First-principles data

Within transition-state theory on HSE06-D3(BJ)//r²SCAN+rVV10, the reaction SiHCl3(g) + H* → SiHCl2* + HCl(g) (exchange with a surface group; the two bonds swap partners) at a surface Si atom that is rebonded to a step on H-covered Si(001)-2×1 with rebonded SB steps (4.73 nm² cell) (remark: not checked against measurements) is found to have a log10 of the rate constant of crossing the barrier in s⁻¹ (from the adsorbed state, 800 °C) of 4.5 and a log10 of the rate constant of crossing the barrier in s⁻¹ (from the adsorbed state, 1000 °C) of 5.9. The etch step (*O)3HfF + HCl(g) → (*O)2HfClF···*OH (HCl adding across the Hf-O back bond; Hf in place of the reacting Si atom) on α-cristobalite SiO2(101) surface with 4.9 single silanols/nm² (1.63 nm² supercell) was studied in transition-state theory on HSE06-D3(BJ)//r²SCAN+rVV10 (remark: r2SCAN+rVV10 missed its lab check on barriers; a lower adsorbed state, with the proton already passed, may exist), where its log10 of the rate constant of crossing the barrier in s⁻¹ (from the adsorbed state, 25 °C) equals 8.3, its log10 of the rate constant of crossing the barrier in s⁻¹ (from the adsorbed state, 250 °C) equals 9.9 and its log10 of the rate constant of crossing the barrier in s⁻¹ (from the adsorbed state, 600 °C) equals 10.7.